First-principles data

Nb2CS2 [R-3m] was studied in vdW-DF-C09, where its near-Fermi-level density of states (DOS, window half-width ≈ 0.2 eV) equals 0.291 states/eV per atom. The (001) surface plane of fcc cobalt (8.7 Å film) was studied in LDA, where its near-Fermi-level density of states (DOS, window half-width ≈ 0.2 eV) equals 1.272 states/eV per atom, its spin polarization near the Fermi level equals -70.41 % and its largest atomic spin magnetic moment equals 1.781 μB. Within LDA, tetragonal CuSnO2 [P4mm, #99] is found to have a near-Fermi-level density of states (DOS, window half-width ≈ 0.2 eV) of 0.450 states/eV per atom and an average Fermi velocity of 3.414 10⁵ m/s. Within PBEsol, an isolated sheet of monoclinic TiSnS2Se2 [C2/m, #12] (2 layers) is found to have a near-Fermi-level density of states (DOS, window half-width ≈ 0.2 eV) of 0.244 states/eV per atom. The (001) surface plane of orthorhombic MoGe2 (molybdenum digermanide) [Pnma, #62] (4.3 Å film) was studied in PW91, where its near-Fermi-level density of states (DOS, window half-width ≈ 0.2 eV) equals 0.783 states/eV per atom. A (001) film of HfC (about 12 Å thick, with Zr for the outermost Hf) was studied in PBE, where its near-Fermi-level density of states (DOS, window half-width ≈ 0.2 eV) equals 0.154 states/eV per atom. A (100)-cut slab of TiSi (titanium monosilicide) (about 7 Å thick, with Hf for the outermost Ti) was studied in PBEsol, where its near-Fermi-level density of states (DOS, window half-width ≈ 0.2 eV) equals 0.514 states/eV per atom. An isolated sheet of monoclinic HfZrS2Te2 [Pm, #6] (2 layers) was studied in LDA (remark: doubtful: the k-mesh, or the interpolation on it, may be too coarse), where its near-Fermi-level density of states (DOS, window half-width ≈ 0.2 eV) equals 0.211 states/eV per atom. The (11-20) surface plane of hexagonal NbCrAlC [P-6m2, #187] (4.5 Å film) was studied in PBEsol, where its near-Fermi-level density of states (DOS, window half-width ≈ 0.2 eV) equals 0.871 states/eV per atom. Within SCAN, a (100)-cut slab of TiCu (about 8 Å thick) is found to have a near-Fermi-level density of states (DOS, window half-width ≈ 0.2 eV) of 0.866 states/eV per atom. Within r2SCAN, the (100) surface plane of tetragonal PtPb4 [P4/nbm, #125] (6.7 Å film) is found to have a near-Fermi-level density of states (DOS, window half-width ≈ 0.2 eV) of 0.304 states/eV per atom. Within WC, rock-salt manganese(II) oxide (remark: not the ground state) is found to have a near-Fermi-level density of states (DOS, window half-width ≈ 0.2 eV) of 0.527 states/eV per atom, an average Fermi velocity of 4.378 10⁵ m/s, a spin polarization near the Fermi level of 30.08 % and a largest atomic spin magnetic moment of 4.032 μB. In experiments on it, the ordered moment is 4.7 μB (rock-salt, for Mn). orthorhombic TiPtSi2 [Pmn21, #31] was studied in PBE, where its near-Fermi-level density of states (DOS, window half-width ≈ 0.2 eV) equals 0.370 states/eV per atom. Within PBE, the (010) surface plane of monoclinic GaAl3 [C2/m, #12] (8.8 Å film) is found to have a near-Fermi-level density of states (DOS, window half-width ≈ 0.2 eV) of 0.434 states/eV per atom. A (110)-cut slab of Ta (tantalum) (about 9 Å thick, with Ti for the outermost Ta) was studied in MS2, where its near-Fermi-level density of states (DOS, window half-width ≈ 0.2 eV) equals 1.339 states/eV per atom, its spin polarization near the Fermi level equals 12.26 % and its largest atomic spin magnetic moment equals 0.838 μB. Within r2SCAN, the (110) surface plane of orthorhombic TiGeSi [F222, #22] (4.2 Å film) is found to have a near-Fermi-level density of states (DOS, window half-width ≈ 0.2 eV) of 0.349 states/eV per atom. Within PBE+D3(BJ), an isolated sheet of rhombohedral Hg2PBr [R3m, #160] (3 layers) is found to have a near-Fermi-level density of states (DOS, window half-width ≈ 0.2 eV) of 0.123 states/eV per atom. The (110) surface plane of tetragonal Fe2Co2PtNi [P4/mmm, #123] (8.2 Å film) was studied in PBEsol (remark: doubtful), where its near-Fermi-level density of states (DOS, window half-width ≈ 0.2 eV) equals 0.902 states/eV per atom and its spin polarization near the Fermi level equals -71.50 %. A (010)-cut slab of BaSrMg2 (about 8 Å thick (on the ordered crystal's own axes), with Ca for the outermost Ba) was studied in PBE, where its near-Fermi-level density of states (DOS, window half-width ≈ 0.2 eV) equals 0.892 states/eV per atom. tetragonal TiCrN2 [P4/mmm, #123] was studied in PBE, where its near-Fermi-level density of states (DOS, window half-width ≈ 0.2 eV) equals 0.350 states/eV per atom, its average Fermi velocity equals 5.357 10⁵ m/s, its spin polarization near the Fermi level equals -10.66 % and its largest atomic spin magnetic moment equals 2.142 μB. The (001) surface of Mg2AgCuAs2 [P-4m2] (13.3 Å film) was studied in PBE, where its near-Fermi-level density of states (DOS, window half-width ≈ 0.2 eV) equals 0.093 states/eV per atom. Within LDA, δ′-niobium nitride is found to have a near-Fermi-level density of states (DOS, window half-width ≈ 0.2 eV) of 0.212 states/eV per atom and an average Fermi velocity of 4.412 10⁵ m/s. The (100) surface plane of monoclinic ZrTiGeSi3 [C2, #5] (8.7 Å film) was studied in PBE, where its near-Fermi-level density of states (DOS, window half-width ≈ 0.2 eV) equals 0.473 states/eV per atom. The (001) surface plane of B20 manganese monosilicide (8.9 Å film) was studied in r2SCAN, where its near-Fermi-level density of states (DOS, window half-width ≈ 0.2 eV) equals 0.557 states/eV per atom, its spin polarization near the Fermi level equals 8.33 % and its largest atomic spin magnetic moment equals 3.202 μB. The (001) surface plane of tetragonal Ti2NbN3 [I4/mmm, #139] (19.4 Å film) was studied in optB86b-vdW, where its near-Fermi-level density of states (DOS, window half-width ≈ 0.2 eV) equals 0.457 states/eV per atom. Within LDA (VWN), an isolated sheet of monoclinic HfVS4 [P2/m, #10] (2 layers) is found to have a near-Fermi-level density of states (DOS, window half-width ≈ 0.2 eV) of 0.555 states/eV per atom, a spin polarization near the Fermi level of 63.44 % and a largest atomic spin magnetic moment of 0.829 μB. Within r2SCAN, the (110) surface plane of tetragonal Hf2CN [P4/mmm, #123] (9.2 Å film) is found to have a near-Fermi-level density of states (DOS, window half-width ≈ 0.2 eV) of 0.174 states/eV per atom. The (10-10) surface plane of trigonal ZrTi2N3 [P-3m1, #164] (10.6 Å film) was studied in PBE, where its near-Fermi-level density of states (DOS, window half-width ≈ 0.2 eV) equals 0.491 states/eV per atom. The (110) surface of MnCoPdNi [Pmm2] (6.3 Å film) was studied in PBEsol, where its near-Fermi-level density of states (DOS, window half-width ≈ 0.2 eV) equals 0.944 states/eV per atom, its spin polarization near the Fermi level equals -60.09 % and its largest atomic spin magnetic moment equals 3.596 μB. The (010) surface plane of CrB-type zirconium monosilicide (14.8 Å film) was studied in PBEsol, where its near-Fermi-level density of states (DOS, window half-width ≈ 0.2 eV) equals 0.707 states/eV per atom. Within revPBE, the (010) surface plane of orthorhombic HfZrTiN3 [Imm2, #44] (6.7 Å film) is found to have a near-Fermi-level density of states (DOS, window half-width ≈ 0.2 eV) of 0.332 states/eV per atom. Within PBEsol, the (110) surface plane of tetragonal Ti2CN [P4/mmm, #123] (10.6 Å film) is found to have a near-Fermi-level density of states (DOS, window half-width ≈ 0.2 eV) of 0.306 states/eV per atom.